Computed values

compound, space group, case, functional, remark, E_surf [J m⁻²]
monoclinic SnMn₂Sr₂O₈, C2/m, "(110) facet, film 5.2 angstroms in thickness", r²SCAN+rVV10, doubtful: it includes the strain energy of another functional's geometry, 1.05
monoclinic Sn₃Ag₈, C2/m, "(100) facet, film 13.6 angstroms in thickness", HISS, doubtful: it includes the strain energy of another functional's geometry, 0.79
BaCu2Ga5, Immm, "(010) surface, 10.6 Å film", HSE12s, doubtful: it includes the strain energy of another functional's geometry, 0.92
hexagonal CuY₂As₂, P6₃/mmc, "(11-20) facet, film 8.1 angstroms in thickness", DFT-HSE06, doubtful: it includes the strain energy of another functional's geometry, 1.38